La3CoGaS7 in P63, #173, neutral copper in an interstitial position, 24-atom simulation cell by AM05 → calculated HOMO-LUMO energy gap ΔE_HL 0.090 eV
In2Al3As5(010) in Cm, #8, film thickness 8.3 Å by r²SCAN+rVV10 → surface energy γ 0.83 J m-2
LaCuIrGe2 in I-4m2, Pd substituting for Ir, 1 in 5 by M11-L → density of electronic states g(E) within roughly 0.4 eV on either side of the Fermi level 0.618 states/eV per atom
HfZr2PdNiCuAl3 in Pm, #6 by BEEF-vdW → formation enthalpy -0.58 eV/atom
Sc2Al3Ge2 in C2/m by LDA (remark: doubtful: it includes the strain energy of another functional's geometry) → formation enthalpy -0.55 eV/atom
Rb6Na2Au4Bi3Sb in Cm, #8 by HSE06 → mixing energy relative to Rb3NaAu2Sb2 and Rb3NaAu2Bi2 in the Pm structure 1.592 meV/atom
Rb2LaOsO6 in Fm-3m, #225 by r2SCAN → density of electronic states g(E) within roughly 0.4 eV on either side of the Fermi level 0.467 states/eV per atom
potassium niobium oxide in Pm, #6, arsenic atom occupying a niobium lattice site, 1-in-6 replacement by PBEsol → substitution energy E_sub 6.29 eV
GaAlSb2(110) in Pca21, #29, film thickness 10.6 Å by r2SCAN → surface energy γ 0.78 J m-2
Hg2WO4 in C2/c, neutral O vacancy (3-fold site), 28-atom cell by PBEsol (remark: doubtful: a reported test of magnetic order or of stability may not show what is said of it) → largest atomic shift in the host crystal 1.028 Å
Ta3TiVC5 in I4mm, #107, neutral tantalum vacancy (site 3 of 3), 50-atom simulation cell by r2SCAN → density of electronic states g(E) within roughly 0.4 eV on either side of the Fermi level 0.311 states/eV per atom
LaScNi2Si2, (11-20)-oriented film, ~8 Å thick, indexed on the ordered crystal's axes by mBEEF → work function φ 3.86 eV